DFT results

According to DD-PBE0 on HSE06 geometries, a substitutional fluorine atom in diamond (carbon) (charge 0, spin 3/2, about C3v symmetry, nucleus: C with 4 C at 1.53 to 1.55 Å, 2.31 Å from the atom with the most spin, mean of 3 alike) (remark: a state with opposed spins is lower; not HSE06's ground state) has an A_iso(¹³C) of 16.8 MHz, an axial component b of the carbon-13 hyperfine tensor (A∥ = a + 2b) of 1.87 MHz and an integrated spin magnetization in the atom's Voronoi volume of 0.046 electrons.
At the HSE06 level, a vacancy of Si next to interstitial H in 3C-SiC (F-43m) (3C polytype, charge 0, spin 3/2, about C3v symmetry, nucleus: C with 1 H at 1.10 Å and 3 Si at 1.87 Å, 3.34 Å from the atom with the most spin) (remark: a state with opposed spins is lower; not HSE06's ground state) shows an A_iso(¹³C) of 5.93 MHz, an axial component b of the carbon-13 hyperfine tensor (A∥ = a + 2b) of 1.77 MHz, an integrated spin magnetization in the atom's Voronoi volume of 0.040 electrons, an atomic s spin population ρ_s (PAW sphere) of 0.004 electrons and a p-projected spin magnetization within the atom's PAW sphere of 0.032 electrons.